DFT results

formula & space group & system & method & remark & result \\
\hline
orthorhombic AlIn$_2$P$_2$As & Imm2 & - & PET-OMat-S+D3(BJ) (machine-learned potential) & - & average volume per atom 24.5 Å3/atom \\
1T-tantalum disulphide & - & nanosheet, number of layers: 4 & SCAN & - & electronic density of states near the Fermi level (within about 0.2 eV) 0.470 states/eV per atom \\
rutile tin(IV) oxide & - & neutral fluorine interstitial defect, 24 atoms/cell & PBE+D3 & - & total spin magnetic moment of the cell 1 μB; largest local spin magnetic moment μ$_{spin}$ 0.337 μB \\
TiCrC2 & R-3m & - & PET-OMat-S (machine-learned potential) & - & ΔE$_f$ -0.37 eV/atom \\
monoclinic Cu$_3$In$_2$ScO$_6$(010) & C2/m & 9.8 Å thick film & r²SCAN+D3(BJ)-ATM & - & valence band maximum below the vacuum level 4.36 eV \\
trigonal MoSiC$_2$ & P3m1 & arsenic on the carbon site (next to 4 Mo), 1-in-16 replacement & DFT (LDA) & - & unit-cell parameter a 3.082 Å; c 11.23 Å; average distance from the dopant site to its 4 nearest neighbors 2.413 Å; change in average atomic volume 2.919 % \\
C15 Ir$_2$Y & - & - & DFT-PBE & - & electronic density of states near the Fermi level (within about 0.4 eV) 0.712 states/eV per atom \\
aluminum chloride & C2/m, #12 & 2D form, 3 layers & PET-MAD-S 1.6+D3(BJ) (machine-learned potential) & - & energy of cleavage 0.22 J/m² \\
orthorhombic ZnAlPdPt & Fmmm & - & DFT-PBE & doubtful: it includes the strain energy of another functional's geometry & ΔE$_f$ -0.72 eV/atom \\
tetragonal GeSi$_9$ & I-4 & boron on the silicon site (site 1 of 3), 1-in-27 replacement & DFT-r2SCAN & - & unit-cell parameter a 8.558 Å; c 5.389 Å; average distance from the dopant site to its 4 nearest neighbors 2.067 Å; change in average atomic volume -3.010 % \\
Cs2Na2PBr & P4mm & Pb substituting for Na, 12.5% Pb & DFT-PBE & - & c 8.986 Å; average distance from the dopant site to its 2 nearest neighbors 2.758 Å; change in average atomic volume 3.479 % \\
CoAgAl & I4mm & - & DFT-PBEsol & doubtful & electronic density of states near the Fermi level (within about 0.2 eV) 0.497 states/eV per atom \\